r2SCAN run on wurtzstannite CdCu2GeS4, (210) face (remark: on (210), C next to Ge, H to Ge and S) finished: r2SCAN activation energy for CH4 dissociation from the gas phase = 1.688 eV, dissociation barrier of adsorbed CH4 (r2SCAN) = 1.86 eV, CH4 dissociation TS energy (r2SCAN) = 1.69 eV
r2SCAN run on LiLa3Ge3 [Cmcm], (010) surface (remark: on (010), C next to La and Li, H to Ge and La) finished: r2SCAN activation energy for CH4 dissociation from the gas phase = 0.91 eV, dissociation barrier of adsorbed CH4 (r2SCAN) = 1.10 eV, CH4 dissociation TS energy (r2SCAN) = 0.91 eV, r2SCAN energy of CH4 fragments coadsorbed on neighboring sites = 0.14 eV